DFT results

the transition state in the aqueous cleavage of the Ge-Si bond of GeH2(OH)-SiH3 (a cluster model of SiGe) by HF, 3 further explicit waters, etchant at 1 mol/L, direct path with no adduct; at this point: Ge-F forms, Ge-Si breaks and 4 H transfers by B3LYP-D4/C-PCM → germanium–silicon separation along the bond to the leaving group 3.605 Å, abs(ν_imag) 670 cm⁻¹, incipient Ge–F bond length 1.801 Å, forming bond–leaving group bond angle 163 deg
clean Ru(0001) surface, full inhibitor layer of benzenethiol (bound by PhSH → C6H5* + S* + ½ H2), 1.57 nm² cell, 1.9 molecules per nm² by r2SCAN+rVV10 (remark: the first product reacted further; this form may be reached only by further steps) → diameter of the largest hole left once the weakest-bound molecule is removed 5.9 Å, van der Waals surface coverage 0.83, largest pinhole diameter 1.8 Å, average height of each molecule's highest atom above the surface 2.7 Å